DFT results

According to r2SCAN ΔSCF on r2SCAN+rVV10 geometries, a C atom (in C2H6In; bonded to 3 H and In) of reacted InMe3 (split into C2H6In (on Al and F) and CH3 (on Al)) on AlN (0001) face with adsorbed fluorine (F/top-layer Al atomic ratio = 0.75) (θ = 1.00 nm⁻²) (remark: not checked against measurements; the slab has an unscreened polarization field; other products may be lower) has an EB(C 1s) − EB(C 1s, C bonded to 3 H and In in gas-phase InMe3) of 0.76 eV, a ΔEIS(C 1s) relative to C bonded to 3 H and In in gaseous InMe3 of 1.66 eV and a relaxation contribution to the C 1s BE shift relative to C bonded to 3 H and In in the free InMe3 molecule of -0.90 eV.
According to r2SCAN ΔSCF on r2SCAN+rVV10 geometries, a C atom (in C3H8AlO2; bonded to H, O and 2 C) of the adsorbed product of the step O-AlMe(OiPr)* + H2O → O-Al(OH)(OiPr)* + CH4 (earlier: AlMe2(OiPr) monomer binds at O-H and loses Me as CH4) on a-Ta₂O₅ functionalized with OH at 4.7 groups/nm² (θ = 0.79 nm⁻²) (remark: not checked against measurements; one small patch, and a learned potential made the glass; the surface is metastable, as it has a lower form; the product may have lower forms) has an EB(C 1s) − EB(C 1s of C bonded to H, O and 2 C in gaseous AlMe2(OiPr)) of -1.13 eV, an initial-state part of the C 1s shift (relative to C bonded to H, O and 2 C in gaseous AlMe2(OiPr)) of -0.32 eV and a ΔEFS, final-state contribution to the C 1s BE shift relative to C bonded to H, O and 2 C in gaseous DMAI of -0.81 eV.
According to HSE06 ΔSCF on r2SCAN+rVV10 geometries, a C atom (in C8H20N2OTa; bonded to 3 H and C; one of 5 alike) of the adsorbed product of the step O-Ta(NtBu)(NEt2)2* + H2O → O-Ta(NtBu)(NEt2)(OH)* + HNEt2 (earlier: Ta(NtBu)(NEt2)3 binds at O-H and loses NEt2 as HNEt2) on La₂O₃(0001) (hexagonal, hydroxylated, 10.0 OH/nm²) (θ = 0.83 nm⁻²) (remark: not checked against measurements; one of several forms of this termination; the surface is metastable, as it has a lower form; the product may have lower forms; a little less sure, as it converged slowly) has a core-level C 1s binding-energy shift (relative to C bonded to 3 H and C in gaseous Ta(NtBu)(NEt2)3, C-C 1.53 Å) of -1.31 eV.
At the r2SCAN ΔSCF on r2SCAN+rVV10 geometries level, a C atom (bonded to O and Co, and to 3 Ru of the surface; one of 3 alike) of intact adsorbed Co(CO)3(NO) on Ru(0001)-p(2×2)-O (θ = 1/4, hcp sites) (θ = 0.99 nm⁻²) (remark: not checked against measurements) shows a C 1s CLS with the bare substrate's work function added, vs. gaseous Co(CO)₃(NO) (C site bonded to O and Co) of -3.25 eV, an initial-state part of the C 1s shift (relative to C bonded to O and Co in gaseous Co(CO)3(NO), after adding the adsorbate-free surface's work function) of 0.26 eV and a final-state (screening) part of the C 1s shift (relative to C bonded to O and Co in gaseous Co(CO)3(NO), after adding the adsorbate-free surface's work function) of -3.51 eV.
According to r2SCAN ΔSCF on HSE06 geometries, a C atom (bonded to 1 H at 1.10 Å and 3 Si at 1.81 to 1.84 Å; bonded to the added H; 0.7 Å into the 4H-SiC from the interface) at interstitial H (charge -1; 1.7 Å into the 4H-SiC from the interface) in a stack of SiO₂ on (11̄00) 4H-SiC (remark: atoms' shifts narrowly missed their lab check; one small model of the interface) has an EB(C 1s, with defect) − EB(C 1s, same atom without defect) of -2.39 eV.
According to HSE06 ΔSCF on r2SCAN+rVV10 geometries, a C atom (in a molecule with no bond to the surface; bonded to 3 H and C) of intact adsorbed EtOH on amorphous Si₃N₄ surface with 4.3 NH₂ and 4.3 NH groups per nm² (θ = 0.86 nm⁻²) (remark: not checked against measurements; one small patch, and a learned potential made the glass; the surface is metastable, as it has a lower form) has a C 1s XPS binding-energy shift relative to C bonded to 3 H and C in ethanol vapor of -1.42 eV.
According to PBEsol ΔSCF on r2SCAN+rVV10 geometries, a C atom (in C6H18BiClSbSi2; bonded to 3 H and Si; one of 6 alike) of the adsorbed product of the step O-BiCl2* + Sb(SiMe3)3 → O-BiCl(Sb(SiMe3)2)* + SiMe3Cl (earlier: BiCl3 binds at O-H and loses Cl as HCl) on low-cristobalite SiO₂ (101) facet terminated by single silanols at 4.9/nm² (θ = 0.61 nm⁻²) (remark: not checked against measurements; the product may have lower forms; less sure, as electrons probably drifted into a level that the hole pulls down) has a core-level C 1s binding-energy shift (relative to C bonded to 3 H and Si in gaseous Sb(SiMe3)3) of -0.09 eV.
According to PBEsol ΔSCF on r2SCAN geometries, the complex formed by a substitutional C impurity at the O site and a substitutional Hf impurity at the Al site in sapphire (alumina) (charge -1, atom: C with 3 Al at 1.85 to 1.94 Å and 1 Hf at 1.97 Å, part of the defect) (remark: such values missed their lab check; less sure, as charge may have moved towards the hole) has a C 1s BE shift referenced to the carbon-on-aluminum defect with charge +1 of -12.11 eV.
At the PBEsol ΔSCF on r2SCAN+rVV10 geometries level, a C atom (bonded to 3 H and Si; one of 6 alike) of intact adsorbed SiMe3(NHSiMe3) on clean RuAl(110) (θ = 1.00 nm⁻²) (remark: not checked against measurements; at best metastable, as a reacted form is lower; the hole is probably overscreened in this small cell; a charge-transfer final state, so the main line may lie higher) shows a core-level C 1s binding-energy shift (relative to C bonded to 3 H and Si in gaseous SiMe3(NHSiMe3), after adding the adsorbate-free surface's work function) of 0.07 eV.
At the PBEsol ΔSCF on r2SCAN+rVV10 geometries level, a C atom (bonded to 2 H and 2 C; one of 2 alike) of intact adsorbed BuOH on uncovered (0001) face of cobalt (θ = 1.19 nm⁻²) (remark: not checked against measurements; the hole is probably overscreened in this small cell) shows a core-level C 1s binding-energy shift (relative to C bonded to 2 H and 2 C in gaseous BuOH, a mean over 2 such atoms, after adding the adsorbate-free surface's work function) of -0.50 eV.
According to PBEsol ΔSCF on r2SCAN+rVV10 geometries, a C atom (in C11H10Co2O5; bonded to O and Co, and to Hf of the surface) of the adsorbed product of the step CCTBA → CO* + C11H10Co2O5* (CCTBA dissociates at its Co-C bond) on bare monoclinic-phase HfO₂ (1̄11) substrate (θ = 0.76 nm⁻²) (remark: not checked against measurements; the product may have lower forms; less sure, as electrons probably drifted into a level that the hole pulls down) has a core-level C 1s binding-energy shift (relative to C bonded to O and Co in gaseous CCTBA, a mean over 6 such atoms) of -0.92 eV.
According to PBEsol ΔSCF on r2SCAN+rVV10 geometries, a C atom (bonded to H, 2 C and Mo; one of 4 alike) of intact adsorbed Mo(C6H6)2 on bare Mo(110) (coverage 0.89 per nm²) (remark: not checked against measurements; partly dissociated, with a bond stretched by over 18%) has a core-level C 1s binding-energy shift (relative to C bonded to H, 2 C and Mo in gaseous Mo(C6H6)2, after adding the adsorbate-free surface's work function) of -1.20 eV.
According to r2SCAN ΔSCF, a substitutional Cd impurity at the Si site in 4H-silicon carbide (4H polytype, charge -2, on the Si site with 4 C at 1.88 to 1.89 Å, atom: C with 3 Si at 1.81 Å and 1 Cd at 2.15 Å, 2.2 Å from the defect) (remark: such values missed their lab check) has a C 1s core-level shift relative to the same site in the perfect crystal of -1.76 eV, a C 1s core-level binding energy shift relative to the average over C sites in the perfect crystal of -1.74 eV, a C 1s initial-state CLS vs. the equivalent site in defect-free bulk of -1.62 eV and a final-state contribution to the C 1s core-level shift relative to the same site in the perfect crystal of -0.14 eV.
At the PBEsol ΔSCF on r2SCAN+rVV10 geometries level, a C atom (bonded to H and 2 C, and to Ni of the surface; one of 2 alike) of intact adsorbed pyridine on bare (010) surface of NiSi (space group Pnma, b < a and b < c) (θ = 0.89 nm⁻²) (remark: not checked against measurements; the thin slab distorts; the surface is metastable, as it has a lower form) shows a core-level C 1s binding-energy shift (relative to C bonded to H and 2 C in gaseous pyridine, a mean over 2 such atoms, after adding the adsorbate-free surface's work function) of -1.61 eV.
At the r2SCAN ΔSCF on r2SCAN+rVV10 geometries level, a C atom (bonded to 2 H, N and C; one of 4 alike) of intact adsorbed SiH2(NEt2)2 on bare monoclinic-phase ZrO₂ (1̄11) substrate (θ = 0.75 nm⁻²) (remark: not checked against measurements) shows a C 1s BE shift vs. the C bonded to C, N and 2 H in bis(diethylamino)silane vapour of -0.62 eV, an initial-state part of the C 1s shift (relative to C bonded to 2 H, N and C in gaseous SiH2(NEt2)2) of 0.40 eV and a final-state (screening) part of the C 1s shift (relative to C bonded to 2 H, N and C in gaseous SiH2(NEt2)2) of -1.02 eV.
According to HSE06 ΔSCF on r2SCAN+rVV10 geometries, a C atom (in C3H8N; bonded to 3 H and N) of the adsorbed product of the step Si-H* + Hf(NEtMe)4 → Si-NEtMe* + HfH(NEtMe)3 on H-terminated Si(100)-(2×1) (one H per dimer atom) (θ = 0.85 nm⁻²) (remark: not checked against measurements; the product may have lower forms) has a core-level shift of C 1s, referenced to C bonded to 3 H and N in isolated Hf(NEtMe)4, mean of 4 such atoms of -0.61 eV.